First-principles data

We ran derived from AMSET without the carriers' screening of phonons (r2SCAN's bands fitted to HSE06's, with spin-orbit coupling), and from the phonons' Boltzmann equation (r2SCAN+rVV10) on ZnInAsSe (R3m) and found that its peak figure of merit with holes at 600 K for the lattice scaled from 300 K is 0.121.

We ran derived from AMSET without the carriers' screening of phonons (r2SCAN's bands fitted to HSE06's, with spin-orbit coupling), and from the phonons' Boltzmann equation (r2SCAN) on Al2SiTe (I-42d) and found that its peak figure of merit with holes at 600 K for the lattice scaled from 300 K is 0.199.